Simulation summary

(101) surface of α-cristobalite SiO2 with a single-silanol density of 4.9 nm⁻², C atom (in C9H23HfN3; bonded to 2 H, N and C; one of 2 alike) of the adsorbed product of the step O-Hf(NEtMe)3* + H → O-Hf(NEtMe)2(NMeCHMe)* + H2 (earlier: Hf(NEtMe)4 binds at O-H and loses NEtMe as HNEtMe), coverage 0.61 per nm² by r²SCAN ΔSCF on r²SCAN+rVV10 geometries (remark: not checked against measurements; the product may have lower forms) → shift in C 1s core binding energy relative to carbon attached to 2 H, N and another C in Hf(NMeEt)4 gas -0.33 eV, initial-state part of the C 1s shift (relative to C bonded to 2 H, N and C in gaseous Hf(NEtMe)4) 0.37 eV, final-state (screening) part of the C 1s shift (relative to C bonded to 2 H, N and C in gaseous Hf(NEtMe)4) -0.70 eV
low-density amorphous InGaZnO4 (5.24 g/cm³), O atom (bonded to 3 In and 1 Zn; 3.00 Å from the defect) at an O vacancy (charge 0; the missing O was bonded to 1 In, 1 Ga and 1 Zn; nearest metals In at 1.4 Å, Ga at 1.4 Å, Zn at 2.6 Å, Zn at 3.4 Å and Zn at 3.5 Å) by HSE06 on r²SCAN geometries (remark: such values missed their lab check; a learned potential made the glass) → ¹⁷O quadrupolar coupling constant C_Q 3.12 MHz